First-principles data

| crystal | system | functional | remark | principal value of A(⁶⁹Ga) closest to zero [MHz] | ⁶⁹Ga principal hyperfine coupling constant (second largest in magnitude) [MHz] | principal value of A(⁶⁹Ga) with the greatest magnitude [MHz] |
|---|---|---|---|---|---|---|
| wurtzite GaN | Mn–Be complex (Mn(Ga)–Be(i)), charge +2, spin 2, about Cs symmetry, nucleus: Ga with 4 N at 1.94 to 1.95 Å, 3.18 Å from the atom with the most spin, mean of 2 alike | HSE06 | the isotropic part lacks core polarization | 12.6 | 13.4 | 16.1 |